{"compound": "InGa4Sb5", "space_group": "R3m", "system": "at 4.5 GPa", "method": "DFT (r2SCAN)", "remark": "without LO-TO splitting", "highest-frequency Γ mode without LO–TO splitting [1/cm]": 242}
{"compound": "HgS2Se2Zn3", "space_group": "R3m, rhombohedral", "method": "SevenNet-0 (machine-learned potential)", "remark": "without LO-TO splitting", "highest-frequency Γ mode without LO–TO splitting [1/cm]": 288}